DFT results

[r²SCAN+D3(BJ)] As2 Mg1 Sn1 (space group #33): electron band mass = 0.10 m₀
[SevenNet-l3i5+D3(BJ) (machine-learned potential)] Cd3 Hg2 Mg1 S6 (space group #156), under uniaxial strain of +0.8% in the [11-20] direction: softest optical mode frequency at q = 0 (negative if unstable) = 18.30 cm^-1
[DFT-r2SCAN] Cu1 Mg2 Sc2 (space group #139), under uniaxial strain of -0.5% in the [100] direction (remark: without LO-TO splitting): maximum zone-center phonon frequency (no LO-TO splitting) = 265 cm^-1
[DFT-r2SCAN] P2 Rh3 (space group #115): DOS near EF (about ±0.4 eV) = 0.511 states/eV per atom
[MACE-MPA-0 (machine-learned potential)] Cd5ZnS3Se3 (space group R3): B0 = 46 GPa
[DFT-HSE06] Nb1 Si4 Ti4 V1 (space group #83): E_form = -0.82 eV per atom
[DFT-HSE06] As1 Ge1 Ru2 Sr1 (space group #107), +3% equibiaxial strain in (001), other strain components zero (remark: without LO-TO splitting): maximum zone-center phonon frequency (no LO-TO splitting) = 259 cm^-1
[SevenNet-l3i5 (machine-learned potential)] Ag2 Cd1 S2 Se2 Ti1 (space group #42): softest optical mode frequency at q = 0 (negative if unstable) = 38.69 cm^-1
[PET-MAD-S 1.6 (machine-learned potential)] ordered KCuSe0.25S0.75 (space group #44): E_form = -0.86 eV per atom
[DFT-HSE06] InGaAl4P6 (space group P3m1), -3% biaxial strain in the (0001) plane: computed min. direct gap = 2.533 eV
[DFT-r2SCAN] Sc3GeTe2 (space group Immm), on the lattice of Sc3SiTe2 (remark: without LO-TO splitting): maximum zone-center phonon frequency (no LO-TO splitting) = 247 cm^-1
[TASK] Ag: DOS near EF (about ±0.2 eV) = 0.241 states/eV per atom, mean Fermi velocity ⟨vF⟩ = 15.73 10⁵ m/s, free-carrier plasma energy averaged over all directions = 9.656 eV, orientationally averaged ρλ figure of merit = 8.497 10⁻¹⁶ Ω m²; vs lab value: plasma energy = 9.2 eV (optical constants)